{"compound": "α-cristobalite SiO2(101) terminated by 4.9 non-geminal single silanol groups per nm²", "system": "reaction O-Zr(C5H5)(NMe2)2* + O3 → O-Zr(C5H5)(NMe2)(NMeCH2-OOOH)* (oxidant's insertion; following O-H* + ZrCp(NMe2)3 → O-Zr(C5H5)(NMe2)2* + HNMe2; the grafted Zr is bonded to one O of the surface), 1.63 nm² supercell", "method": "rev-vdW-DF2//r2SCAN+rVV10", "remark": "not checked against measurements; a higher saddle may lie on the way; a lower path may exist; an electron probably moves on adsorption; one determinant describes ozone poorly; the surface has already gained unpaired spins", "forward reaction barrier from the adsorbed state [eV]": 0.19, "overall reaction barrier, maximum energy rise from any state to a subsequent state [eV]": 0.19}